Calculated properties

## CuAl2 (copper dialuminide) (I4/mcm)
r2SCAN + defect scattering theory results
remark: not checked against measurements
dilute-limit residual resistivity increase per at.% of excess Cu, off-stoichiometry accommodated by Cu antisites on the Al sublattice: 2.60 μΩ cm
dilute-limit residual resistivity increase per at.% of excess Al, off-stoichiometry accommodated by Al antisites on the Cu sublattice: 1.45 μΩ cm